Li₆Ba₄TaNbN₈ [C2, no. 5] was studied in LDA (remark: doubtful: it includes the strain energy of another functional's geometry), where its mixing energy relative to Li₃Ba₂TaN₄ and Li₃Ba₂NbN₄ in the C2/c structure equals 0.084 meV per atom.